* AuPtCa$_{2}$ (space group P2$_{1}$/m), (010) face, 8.8 Å film: DFT-r2SCAN specific surface energy 0.9 J m-2